In3AsSb2 [P3m1, no. 156] was studied in MACE-MPA-0 (machine-learned potential), where its volume per atom equals 34 Å³/atom.

Within SevenNet-0 (machine-learned potential), trilithium phosphide (Li3P) [Fm-3m, no. 225] is found to have a polycrystalline longitudinal elastic wave velocity v_l of 6.332 km s⁻¹, a speed of sound (shear waves, polycrystal) of 3.685 km s⁻¹ and a Debye temperature from elastic constants of 515.1 K.

Within rVV10, SnNbS4 [P-6m2, no. 187] is found to have a lowest Γ-point phonon frequency excluding acoustic modes (imaginary reported as negative) of -58.59 cm^-1.

NbVTaCN2 [Amm2, no. 38] was studied in r2SCAN, where its near-Fermi-level density of states (DOS, window half-width ≈ 0.4 eV) equals 0.289 states/eV per atom.

FeAg3K2O4 [Ibam, no. 72] was studied in r2SCAN, where its net magnetization equals 0.0 μB/atom.

Within PBEsol, SnSi2GeS8 [P2, no. 3] is found to have an E_form of -0.5 eV/atom.

MoIr6Si6 [P6/mmm, no. 191] was studied in revPBE, where its net magnetization equals 0.1 μB/atom.

Within SevenNet-l3i5 (machine-learned potential), CaLaAlO4 [I4mm] is found to have a bulk modulus B of 154 GPa.

Within PET-OMat-S (machine-learned potential), MoW2O9 [Cmmm, no. 65] (remark: without LO-TO splitting) is found to have a highest Γ-point phonon frequency of 935 cm^-1.

Within PET-OMat-S (machine-learned potential), a nanosheet of W3MoS2Se6 (-3% biaxial strain in its plane) is found to have an E_strain of 25.35 meV atom⁻¹ and an average in-plane stress σ_2D (+ tensile, − compressive) of -4.604 N/m.

Ni2Cl3Br [C2/m] (+3% biaxial strain in the (001) plane) was studied in rev-vdW-DF2, where its net magnetization equals 0.7 μB/atom.

Within r2SCAN, scandium orthoaluminate (ScAlO3) [R32, no. 155] is found to have an electron effective mass m* of 2.02 m₀.